First-principles data

Formula, Symmetry, Case, Functional, Result, experiment
D019 Ni₃Sn, -, -0.8% (0001) biaxial strain, DFT-r2SCAN, lattice constant a 5.203 Å; lattice constant c 4.233 Å; density 9.865 g/cm³; mean distance to the nearest neighbour 2.522 Å; shortest distance from Sn to its first shell of neighbours 2.602 Å; longest distance from Sn to its first shell of neighbours 2.631 Å, "unstrained Ni3Sn (Mg3Cd type, LT, P63/mmc): a = 5.296 Å (annealed at 700 °C, in Ni-P-Sn multiphase sample, XRD)"
cubic ZrVCr₄, F4̄3m, -, r2SCAN+rVV10, volume 13.6 Å³ per atom, -
monoclinic Ti₂MoAl₃, P2/m, -, HISS, density of states within about 0.4 eV of the Fermi level 0.448 states/eV per atom, -
orthorhombic In₃Al₂P₃As₂, Imm2, -, PET-MAD-S 1.6 (machine-learned potential), lowest optical phonon at the zone centre (negative if imaginary) 48.88 cm⁻¹, -